First-principles data

Task: estimate the PBEsol result for the neutral Se self-interstitial (Se_i) in Zr6CoSe2 (P31m) (27-atom supercell, referenced to the pure elements).
Answer: defect formation energy 1.93 eV

Task: estimate the r2SCAN result for a neutral Cu vacancy in YCuSi (Pmmm) (24-atom cell, from the pure elements) (remark: doubtful: it includes the strain energy of another functional's geometry).
Answer: defect formation energy 1.39 eV

Task: estimate the PBEsol result for a neutral Sc vacancy (5-fold site) in Sc8P3Te3S (R-3m) (30-atom cell, from the pure elements).
Answer: defect formation energy 2.46 eV

Q: What does SevenNet-0 (machine-learned potential) give for a neutral Sc vacancy (site 3 of 3) in Sc5N4 (R-3m) (36-atom cell, N-rich)?
A: The defect formation energy is 1.61 eV.

Task: estimate the r2SCAN result for a neutral missing Al atom (VAl) in ordered Ga0.5Al0.5P (P3m1) (36-atom supercell, referenced to the pure elements).
Answer: defect formation energy 5.39 eV

Task: estimate the LDA result for a neutral missing P atom (VP) (next to 1 B) in Ga3Al2B3P8 (P222) (32-atom supercell, referenced to the pure elements) (remark: doubtful: it includes the strain energy of another functional's geometry).
Answer: defect formation energy 3.05 eV

Task: estimate the HSE06 result for neutral interstitial F (F_i) in PbSn5Se6 (C2/m) (36-atom supercell, referenced to the pure elements) (remark: doubtful: it includes the strain energy of another functional's geometry).
Answer: defect formation energy -2.39 eV

Task: estimate the r2SCAN result for a neutral Sn interstitial in SnGe5Se3Te3 (Cm) (36-atom cell, from the pure elements) (remark: doubtful: a label or description may not fit the structure that was computed).
Answer: defect formation energy 1.87 eV

Q: What does MS-PBEl give for a neutral missing S atom (VS) (next to 2 Mo and 1 Ta) in a sheet of TaMo2S6 (27-atom supercell, referenced to the pure elements) (remark: doubtful: it includes the strain energy of another functional's geometry)?
A: The defect formation energy is 2.66 eV.

Task: estimate the PBEsol result for a neutral Rh antisite on the Au site (RhAu) (site 2 of 2) in YRhAu2 (I-4m2) (32-atom supercell, referenced to the pure elements).
Answer: defect formation energy 0.89 eV

Task: estimate the r2SCAN result for the neutral Sn self-interstitial (Sn_i) in tin dichloride (C2/m) (27-atom supercell, Cl-rich conditions) (remark: doubtful: it includes the strain energy of another functional's geometry).
Answer: defect formation energy 4.63 eV

Task: estimate the r2SCAN+SOC result for neutral interstitial Cu (Cu_i) in Ga6N5Sb (Pm) (24-atom supercell, referenced to the pure elements) (remark: doubtful: it includes the strain energy of another functional's geometry).
Answer: defect formation energy 2.69 eV

Task: estimate the HSE06 result for a neutral H interstitial in MgCrPd6 (P4/mmm) (32-atom cell, from the pure elements) (remark: doubtful: it includes the strain energy of another functional's geometry).
Answer: defect formation energy -0.49 eV

Task: estimate the PBEsol result for a neutral missing Hf atom (VHf) in ordered Hf0.5Ti0.5CoCuAl (P-4m2) (32-atom supercell, referenced to the pure elements).
Answer: defect formation energy 1.88 eV

Q: What does r2SCAN give for a neutral missing Sc atom (Va_Sc) (9-fold site) in ordered ScVGe0.5Si0.5 (P4mm) (24-atom supercell, referenced to the pure elements)?
A: The defect formation energy is 3.70 eV.

Q: What does PBEsol give for a neutral missing Ge atom (VGe) in copper germanium selenide (P31m) (36-atom supercell, referenced to the pure elements)?
A: The defect formation energy is 0.17 eV.

Task: estimate the r2SCAN result for neutral interstitial H (H_i) in La3CuN3 (P4/mmm) (28-atom supercell, referenced to the pure elements).
Answer: defect formation energy -0.29 eV

Task: estimate the SevenNet-0 (machine-learned potential) result for a neutral Pd-on-Y antisite in Y2PdAg (P4/mmm) (32-atom cell, from the pure elements).
Answer: defect formation energy -0.09 eV

Task: estimate the HSE06 result for a neutral missing N atom (VN) (2-fold site) in In4Al2N3P3 (Cm) (36-atom supercell, referenced to the pure elements) (remark: doubtful: it includes the strain energy of another functional's geometry).
Answer: defect formation energy 2.20 eV

Task: estimate the mBEEF result for a neutral missing Pt atom (VPt) (site 1 of 2) in ordered BaPt3Sn0.5Ge0.5 (C2/m) (30-atom supercell, referenced to the pure elements) (remark: doubtful: it includes the strain energy of another functional's geometry).
Answer: defect formation energy 0.77 eV

Q: What does r2SCAN give for a neutral H interstitial in Pb5ZnS5Te (P1) (24-atom cell, from the pure elements)?
A: The defect formation energy is 1.06 eV.

Q: What does OFR2 give for a neutral missing Pt atom (VPt) in SrZr2Pt2 (I4/mmm) (25-atom supercell, referenced to the pure elements) (remark: doubtful: it includes the strain energy of another functional's geometry)?
A: The defect formation energy is 4.76 eV.

Task: estimate the SevenNet-0 (machine-learned potential) result for neutral interstitial N (N_i) in SrMg2Zn2 (I4/mmm) (25-atom supercell, referenced to the pure elements).
Answer: defect formation energy -0.90 eV

Q: What does LDA give for neutral interstitial O (O_i) in AgCuAl6 (Fm-3m) (32-atom supercell, referenced to the pure elements) (remark: doubtful: it includes the strain energy of another functional's geometry)?
A: The defect formation energy is -4.12 eV.

Task: estimate the HSE06 result for a neutral Au antisite on the Al site (AuAl) in Hf3PdNiAuAl3 (P3) (27-atom supercell, referenced to the pure elements) (remark: doubtful: it includes the strain energy of another functional's geometry).
Answer: defect formation energy 0.46 eV

Task: estimate the PBEsol result for a neutral missing Zn atom (VZn) (site 2 of 3) in ordered Mg0.5Cd0.125Zn0.375O (P1) (32-atom supercell, referenced to the pure elements).
Answer: defect formation energy 5.70 eV

Task: estimate the r2SCAN result for a neutral Se-on-Cd antisite (site 4 of 5) in Mg2Cd5Se2Te5 (Cm) (42-atom cell, from the pure elements).
Answer: defect formation energy 2.44 eV

Q: What does HSE06 give for a neutral missing Ge atom (VGe) (site 2 of 8) in ordered GeS0.375Se0.5Te0.125 (Cm) (48-atom supercell, referenced to the pure elements) (remark: doubtful: it includes the strain energy of another functional's geometry)?
A: The defect formation energy is -0.06 eV.

Task: estimate the HSE06 result for a neutral missing Ta atom (VTa) in ZrTaC2 (R-3m) (32-atom supercell, referenced to the pure elements) (remark: doubtful: it includes the strain energy of another functional's geometry).
Answer: defect formation energy 6.51 eV

Q: What does LAK give for a neutral Nb antisite on the Cr site (NbCr) (site 2 of 2) in NbMoCr2N2 (P4mm) (24-atom supercell, referenced to the pure elements) (remark: doubtful: it includes the strain energy of another functional's geometry)?
A: The defect formation energy is 0.21 eV.

Q: What does r2SCAN give for a neutral Ga antisite on the Ag site (GaAg) in AgGa3Al (P6_3mc) (40-atom supercell, referenced to the pure elements)?
A: The defect formation energy is 0.39 eV.

Q: What does r2SCAN+D3(BJ) give for a neutral missing H atom (VH) (site 1 of 3) in Be2H3BO5 (P1) (33-atom supercell, referenced to the pure elements)?
A: The defect formation energy is 3.36 eV.